DFT results

Zn4CdMgO6 in Pmm2, No. 25, V(O)[0] (next to 1 Mg and 3 Zn), 24-atom cell, from the pure elements; MACE-MPA-0 (machine-learned potential); E_f: 4.76 eV